Computed values

Q: What does RPBE//rev-vdW-DF2 give for Al(CH3)2F adsorbed on Al-terminated Ni2Al3(10-11) (remark: the same calculation in rev-vdW-DF2 missed its lab check on binding energies)?
A: The harmonic free energy of adsorption at 10 Pa (200 °C) is 0.18 eV, the harmonic free energy of adsorption at 10 Pa (300 °C) is 0.44 eV and the harmonic free energy of adsorption at 10 Pa (400 °C) is 0.70 eV.

Q: What does optB88-vdW//rev-vdW-DF2 give for CH$_3$Cl/NiAl(100) (Al-terminated) (remark: the same calculation in rev-vdW-DF2 missed its lab check on binding energies)?
A: The harmonic free energy of adsorption at 10 Pa (200 °C) is 0.56 eV, the harmonic free energy of adsorption at 10 Pa (300 °C) is 0.77 eV and the harmonic free energy of adsorption at 10 Pa (400 °C) is 0.98 eV.

Q: What does r²SCAN+rVV10//rev-vdW-DF2 give for CH$_3$ on the (001) face of Al/Cu-terminated η2-CuAl in the b < c < a setting (remark: the same calculation in rev-vdW-DF2 missed its lab check on binding energies)?
A: The harmonic free energy of adsorption at 10 Pa (200 °C) is -1.13 eV, the harmonic free energy of adsorption at 10 Pa (300 °C) is -0.91 eV and the harmonic free energy of adsorption at 10 Pa (400 °C) is -0.68 eV.

Task: estimate the optB88-vdW//rev-vdW-DF2 result for C$_6$H$_6$/Rh(100) (remark: the same calculation in rev-vdW-DF2 missed its lab check on binding energies).
Answer: harmonic free energy of adsorption at 10 Pa (200 °C) -1.53 eV, harmonic free energy of adsorption at 10 Pa (300 °C) -1.27 eV and harmonic free energy of adsorption at 10 Pa (400 °C) -1.02 eV